First-principles data

r²SCAN gives CuInC₂O₆ (R3̄) (at 1.5 GPa) a theoretical lowest direct band-gap energy E_dir of 0.675 eV.